Calculated properties

HISS run on MnIr2Ga4 (space group C2/m) finished: magnetic moment = 0.51 μB per atom